Simulation summary

Within PBEsol with a finer k-mesh on r2SCAN+rVV10 geometries, a short-circuited capacitor of wurtzite Al0.67Sc0.33N (0001) between a Pt(111) bottom electrode and an Au(111) top electrode (8 cation planes thick, ordered alloy with zigzag chains of the rarer cation, fcc Pt and fcc Au strained to fit the film, abrupt single-domain model) (remark: not checked against measurements) is found to have an energy of the up-polarized state relative to the down-polarized state of -0.18 J m⁻². an MFM capacitor at 0 V (ferroelectric: Pca21 Hf0.5Zr0.5O2 (111), both electrodes: Pt (111)) (6 cation planes thick, ordered alloy, fcc Pt strained to fit the film, abrupt single-domain model, polarization counted from cubic fluorite, with 1/2 O added for each outermost cation at its top interface) was studied in PBEsol with a finer k-mesh on r2SCAN+rVV10 geometries (remark: not checked against measurements; an electrode reconstructed), where its energy of the up-polarized state relative to the down-polarized state equals -0.51 J m⁻². Within RPBE on r2SCAN+rVV10 geometries, a shorted capacitor of polar (Pca21) Hf0.5Zr0.5O2 (001) between Ti-ended TiN(111) electrodes (8 cation planes thick, ordered alloy, rock-salt TiN strained to fit the film, abrupt single-domain model, polarization counted from cubic fluorite, with Al in place of the metal of the electrode's first plane at its top interface) (remark: not checked against measurements) is found to have an energy of the up-polarized state relative to the down-polarized state of 0.18 J m⁻². Within spin-polarized r2SCAN+rVV10 on geometries relaxed without spin, a short-circuited metal-insulator-metal stack (metal: Pt(111), insulator: wurtzite Al0.67Sc0.33N(0001)) (8 cation planes thick, ordered alloy with zigzag chains of the rarer cation, fcc Pt strained to fit the film, abrupt single-domain model, with Ga in place of all the outermost cations at its top interface) (remark: not checked against measurements) is found to have an energy of the up-polarized state relative to the down-polarized state of -0.61 J m⁻². a shorted capacitor of polar (Pca21) ZrO2 (001) between Ti-ended TiN(111) electrodes (8 cation planes thick, rock-salt TiN strained to fit the film, abrupt single-domain model, polarization counted from cubic fluorite, with 1/2 O added and 1/2 H added for each outermost cation at its top interface) was studied in spin-polarized r2SCAN+rVV10 on geometries relaxed without spin (remark: not checked against measurements), where its energy of the up-polarized state relative to the down-polarized state equals -0.30 J m⁻². Within spin-polarized r2SCAN+rVV10 on geometries relaxed without spin, a shorted capacitor of polar (Pca21) Hf0.5Zr0.5O2 (001) between W(110) electrodes (8 cation planes thick, ordered alloy, bcc W strained to fit the film, abrupt single-domain model, polarization counted from cubic fluorite, with V in place of all the outermost cations and 1/2 O added for each outermost cation at its top interface) (remark: not checked against measurements; an energy is sensitive to spin) is found to have an energy of the up-polarized state relative to the down-polarized state of -0.73 J m⁻². a shorted capacitor of polar (Pca21) Hf0.5Zr0.5O2 (001) on Ti-ended TiN(111) and under Pd(111) (8 cation planes thick, ordered alloy, rock-salt TiN and fcc Pd strained to fit the film, abrupt single-domain model, polarization counted from cubic fluorite) was studied in PBEsol with a finer k-mesh on r2SCAN+rVV10 geometries (remark: not checked against measurements; the top electrode is strained by up to 5.4%), where its energy of the up-polarized state relative to the down-polarized state equals -2.04 J m⁻². Within PBEsol with a finer k-mesh on r2SCAN+rVV10 geometries, an MFM capacitor at 0 V (ferroelectric: Pca21 Hf0.5Zr0.5O2 (111), both electrodes: Ir (111)) (6 cation planes thick, ordered alloy, fcc Ir strained to fit the film, abrupt single-domain model, polarization counted from cubic fluorite, with 1/2 O removed and 1/2 N added for each outermost cation at its top interface) (remark: not checked against measurements) is found to have an energy of the up-polarized state relative to the down-polarized state of 0.03 J m⁻². Within RPBE on r2SCAN+rVV10 geometries, a shorted capacitor of polar (Pca21) ZrO2 (001) on Ti-ended TiN(111) and under Mo(110) (8 cation planes thick, rock-salt TiN and bcc Mo strained to fit the film, abrupt single-domain model, polarization counted from cubic fluorite) (remark: not checked against measurements) is found to have an energy of the up-polarized state relative to the down-polarized state of -0.69 J m⁻². Within RPBE on r2SCAN+rVV10 geometries, a shorted metal/ferroelectric/metal capacitor with a tetragonal PbTiO3 (001) film (space group P4mm) between a SrO-ended SrRuO3(001) bottom contact and a Pd(001) top contact (17 cation planes thick, ending in TiO2, cubic perovskite SrRuO3 and fcc Pd strained to fit the film, abrupt single-domain model) (remark: not checked against measurements) is found to have an energy of the up-polarized state relative to the down-polarized state of 0.76 J m⁻².